{"formula": "hydrogen interstitial in low-density a-InGaZnO4 with a density of 4.75 g cm⁻³", "case": "168-atom supercell, sample 6", "xc": "DD-PBE0 + transition-state theory with r2SCAN prefactors", "remark": "a learned potential made the glass; the activation energy is too high, to judge by measurements", "Ea(D) of the defect (q = +1, 100–400 °C) [eV]": 1.50, "log10 of the diffusion pre-exponential factor D0 in cm²/s, charge state +1, 100 to 400 °C": -1.7}
{"formula": "H interstitial in 2:1:1 (In:Ga:Zn) amorphous In-Ga-Zn oxide", "case": "171-atom supercell, sample 5", "xc": "HSE06 (relaxed in HSE06) + transition-state theory with r2SCAN prefactors", "remark": "a learned potential made the glass; the activation energy is too high, to judge by measurements", "Ea(D) of the defect (q = +1, 100–400 °C) [eV]": 1.57, "log10 of the diffusion pre-exponential factor D0 in cm²/s, charge state +1, 100 to 400 °C": -1.2}